Calculated properties

Si(100)-(2×1), with one F on each dimer atom, C atom (in C2H4O2; bonded to 3 H and C) of reacted acetic acid (inserted into a surface Si-Si bond), coverage 0.85 per nm²
functional: PBEsol ΔSCF on r2SCAN+rVV10 geometries
remark: other products may be lower
binding energy Eb of the carbon 1s level with respect to the vacuum level of the surface without adsorbates (calibrated to one measured line): 290.98 eV

a-InGaZnO4 obtained at a quenching rate of 3 K ps⁻¹, Zn atom (bonded to 4 O; 3.06 Å from the defect) at interstitial H (charge -1; as a hydroxyl; nearest metals Ga at 2.4 Å, Zn at 2.6 Å, Ga at 2.6 Å, In at 2.7 Å and In at 2.9 Å)
functional: HSE06 on r2SCAN geometries
remark: such values missed their lab check; a learned potential made the glass; metals trap two of the electrons, and in HSE06 such forms are almost never as stable as charge +1; includes a lasting rearrangement of the glass
C_Q (e²qQ/h) of ⁶⁷Zn: 17.2 MHz

pristine Ru(0001), reaction Ru(dmbd)(CO)3 → Ru(dmbd)(CO)2* + CO* (Ru(dmbd)(CO)3 = tricarbonyl(2,3-dimethylbutadiene)ruthenium) at a full inhibitor layer of ethanol (bound by EtOH → C2H5O* + ½ H2; 5.7 per nm²), less one molecule per cell,, 10 Pa gas pressure, 1.57 nm² cell
functional: transition-state theory on r2SCAN+rVV10
remark: not checked against measurements; from a constrained structure, not a true saddle; the inhibitors move aside, over an unknown barrier; the rate leaves out the wait in a deeper state, so may be far too fast; the top may be a constrained point on the way into the layer; with estimated vibrations
log10 of the site-normalized net reaction rate in s⁻¹ at 150 °C, with competing channels neglected: -11.7
log10 of the site-normalized net reaction rate in s⁻¹ at 250 °C, with competing channels neglected: -10.0
log10 of the site-normalized net reaction rate in s⁻¹ at 350 °C, with competing channels neglected: -8.7

α-Al2O3, nitrogen-on-oxygen substitution (N(O)), charge +2, spin 1/2, about C1 symmetry, nucleus: Al with 5 O at 1.83 to 1.96 Å and 1 N at 2.11 Å, 2.11 Å from the atom with the most spin
functional: DFT-HSE06
remark: the isotropic part lacks core polarization
smallest-magnitude principal component of A(²⁷Al): -10.9 MHz
intermediate-magnitude principal value of the ²⁷Al hyperfine tensor: -18.1 MHz
largest-magnitude principal value of the ²⁷Al hyperfine tensor: -18.3 MHz

amorphous SiOₓ with x = 1.5 (modelled as Si44O66), one H2O molecule
functional: r2SCAN on r2SCAN+rVV10 geometries
remark: not checked against measurements; the glass is a bond-switching model
solution energy E_sol at the lowest-energy site (gas-phase reference, negative = bound, median over 5 simulation cells): -0.46 eV

cubic In2O3, native oxygen interstitial (O(i)), spin magnetic moments of 1 and 0 μB in charge states -1 and -2, respectively
functional: DFT-HSE06
remark: one charge is never the lowest (negative U); the host also self-traps holes; from an extrapolated curve; such barriers missed their lab check, and real ones can be far lower
classical hole-capture energy barrier from the crossing of the configuration-coordinate curves, initial charge -2: 0.36 eV

the aqueous cleavage of the Si-O bond of Si(OH)3-OAl(OH)2(H2O) (a cluster model of a silicate of Al) by HF, 3 further explicit waters, etchant at 1 mol/L, associative path
functional: ωB97M-V/SMD//B3LYP-D4
remark: this method missed its lab check; in ωB97M-V/SMD it lies below a neighboring minimum, so is no barrier from that side; includes the metal's uptake of water; the metal may hold too few waters; forms with a further bridge, which can be much lower, were left out
ΔG(TS2, 2 H transfers) vs. separated reactants at 25 °C: 26.6 kJ/mol

amorphous mixed oxide of indium, gallium and zinc in the atomic proportions 4:2:3, O atom (bonded to 3 In and 1 Zn; 3.58 Å from the defect) at interstitial H (charge -1; as a hydroxyl; nearest metals In at 2.6 Å, In at 2.8 Å, Zn at 2.8 Å, In at 2.9 Å and Zn at 3.0 Å)
functional: DFT-r2SCAN
remark: such values missed their lab check; a learned potential made the glass; it may ionize in a larger cell; metals trap two of the electrons, and in HSE06 such forms are almost never as stable as charge +1
¹⁷O C_Q: 0.97 MHz
η (EFG): 0.69

the reaction AlH(CH3)2Br* + TiBr3* → Ti(CH3)Br3* + AlH(CH3)Br* on Al-terminated γ-TiAl(110)
functional: harmonic transition-state theory on rev-vdW-DF2
remark: this method missed its lab check on barriers; the path may rise further; the barrier may be far too high, as the path may not begin at the reactant's lowest pose; only an estimate, as no saddle converged
300 °C reverse rate constant per site at unit coverages, log10(k/s⁻¹): 6.1

tetragonal SrTiO3, vacancy–vacancy complex (V(Sr)–V(O)), charge +1, spin 1/2, on the O site with 4 Sr and 2 Ti at a mean 2.49 Å, about C1 symmetry, nucleus: Sr with 11 O at 2.58 to 2.82 Å, 2.58 Å from the atom with the most spin
functional: DD-PBE0 on HSE06 geometries
remark: this charge is never the stable one; some of the distortion may be the host's own
⁸⁷Sr quadrupole coupling e²Qq/h: -22.4 MHz
Voronoi spin population of the atom: -0.003 electrons

the reaction Ti(C6H6)* → Ti(cyclo[CCHCHCHCHCH])* + H* on N/Ti-terminated TiN(100)
functional: harmonic transition-state theory on optB88-vdW//rev-vdW-DF2
remark: the same calculation in rev-vdW-DF2 missed its lab check on barriers
log10 of the rate constant of the forward reaction in s⁻¹ at 200 °C: -3.5
log10 of the rate constant of the forward reaction in s⁻¹ at 300 °C: -0.7
log10 of the rate constant of the forward reaction in s⁻¹ at 400 °C: 1.2
300 °C reverse rate constant per site at unit coverages, log10(k/s⁻¹): 6.9

Si at the Σ3 (111)[1-10] symmetric tilt grain boundary (coherent twin) in fcc Cu, 1.51 solute atoms per nm²
functional: DFT-r2SCAN
remark: this method missed its lab check; the solute's site lies off the boundary plane
energy change on moving the solute from its most stable bulk Cu site to the most stable segregation site (negative if bound): -0.02 eV